DFT results

Crystal  Space group  System  Method  Remark  Apparent activation energy for a-axis diffusion by the Ir vacancy mechanism at 300 °C, vacancy formation plus migration [eV]  Apparent activation energy for a-axis diffusion by the Si vacancy mechanism at 300 °C, vacancy formation plus migration [eV]  Apparent a-axis diffusion activation energy at 300 °C, Ir antisite–vacancy complex mechanism, formation plus migration [eV]  Apparent a-axis diffusion activation energy at 300 °C, Si antisite–vacancy complex mechanism, formation plus migration [eV]  Total effective activation energy along a for diffusion by vacancy pairs (divacancies) at 300 °C, formation plus migration [eV]  Apparent activation energy of a-axis diffusion by the Ir interstitial mechanism at 300 °C, including defect formation and migration [eV]
iridium monosilicide (IrSi)  Pnma  0.2 at% Ir above stoichiometry  r2SCAN + dilute-defect thermodynamics  this method missed its lab check on diffusion in compounds; the perfect crystal would probably distort at 0 K; a lower path may exist; the crystal distorts easily, so it may depend on the cell; may not be converged with the cell's size  5.75  2.49  2.10  11.27  5.15  3.21